First-principles data

Compound & Space group & Theory & Electron work function [eV] \\
\hline
Ti$_6$IrGa(221) surface & Pm$\bar{3}$ & PBEsol & 3.68 \\
Er$_2$RuIr(110) surface & P4/mmm & r2SCAN & 3.87 \\